Simulation summary

At the DFT-r2SCAN level, Re3Ru2OsB9 (space group R3m) shows a shear modulus of 208 GPa and a Young's modulus E of 519 GPa.
According to r²SCAN+rVV10, Cs2RbSbTe3 (space group Pnma) (no spin) has a formation energy of -0.9 eV/atom.
At the DFT-r2SCAN level, the (10-14) CrB2 surface (space group R-3m) shows a surface formation energy of 2.5 J m-2.
According to DD-r²SCANH with spin-orbit coupling, SrO2 (space group I4/mmm) has a lowest direct band-to-band transition energy minus band gap in DD-r2SCANH of 0.00 eV.